At the strained cells' stresses (r2SCAN) level, LaPtSb in F-43m (temperature: 900, bands: hse06, carriers: holes, doping: 19) shows a longitudinal modulus, as AMSET was given it of 129 GPa.
At the strained cells' stresses (r2SCAN) level, monoclinic Na$_2$InAlSn$_4$ in P2$_1$, #4 (temperature: 900, bands: hse06, carriers: electrons, doping: 19) shows a longitudinal modulus, as AMSET was given it of 69 GPa.
According to strained cells' stresses (r2SCAN), monoclinic Ag$_2$HgSiTe$_4$ in Pc, #7 (temperature: 600, bands: hse06, carriers: electrons, doping: 19) has a longitudinal modulus, as AMSET was given it of 62 GPa.
According to strained cells' stresses (r2SCAN), cubic Fe$_2$TiSi in Fm-3m, #225 (temperature: 900, bands: hse06, carriers: holes, doping: 19) has a longitudinal modulus, as AMSET was given it of 480 GPa.
At the strained cells' stresses (r2SCAN+rVV10) level, monoclinic ordered SnTe$_{0.5}$Se$_{0.5}$ in P2$_1$/c, #14 (temperature: 600, bands: hse06, carriers: electrons, doping: 19) shows a longitudinal modulus, as AMSET was given it of 49 GPa.
According to strained cells' stresses (r2SCAN), tetragonal Ag$_2$ZnSiTe$_4$ in I-4, #82 (temperature: 600, bands: hse06, carriers: holes, doping: 19) has a longitudinal modulus, as AMSET was given it of 70 GPa.
At the strained cells' stresses (r2SCAN) level, triclinic YScTe$_3$Se in P-1, #2 (temperature: 600, bands: hse06, carriers: electrons, doping: 19) shows a longitudinal modulus, as AMSET was given it of 68 GPa.
According to strained cells' stresses (r2SCAN), Zr10Co9CuSn2Bi8 in P-4 (temperature: 900, bands: hse06, carriers: electrons, doping: 19) has a longitudinal modulus, as AMSET was given it of 221 GPa.
At the strained cells' stresses (r2SCAN) level, marcasite-type RuAs2 in Pnnm shows a longitudinal modulus, as AMSET was given it of 322 GPa.
According to strained cells' stresses (r2SCAN+rVV10), Ag3TaSe4 in P-43m (temperature: 900, bands: hse06, carriers: electrons, doping: 19) has a longitudinal modulus, as AMSET was given it of 36 GPa.
According to strained cells' stresses (r2SCAN+rVV10), monoclinic Cd$_2$Sn$_2$SbP$_3$ in C2, #5 has a longitudinal modulus, as AMSET was given it of 97 GPa.
At the strained cells' stresses (r2SCAN+rVV10) level, orthorhombic PbZrS$_3$ in Pnma, #62 (temperature: 600, bands: hse06, carriers: electrons, doping: 19) shows a longitudinal modulus, as AMSET was given it of 130 GPa.
According to strained cells' stresses (r2SCAN), monoclinic Rb$_2$TlGaSn$_4$ in Cc, #9 (temperature: 600, bands: hse06, carriers: holes, doping: 19) has a longitudinal modulus, as AMSET was given it of 61 GPa.
According to strained cells' stresses (r2SCAN), RhGeTe in Pbca has a longitudinal modulus, as AMSET was given it of 222 GPa.
According to strained cells' stresses (r2SCAN), orthorhombic NaCuSb$_2$ in Pna2$_1$, #33 (temperature: 900, bands: hse06, carriers: electrons, doping: 19) has a longitudinal modulus, as AMSET was given it of 85 GPa.
According to strained cells' stresses (r2SCAN+rVV10), Li2BaGeSe4 in I-42m (temperature: 300, bands: hse06, carriers: holes, doping: 19) has a longitudinal modulus, as AMSET was given it of 65 GPa.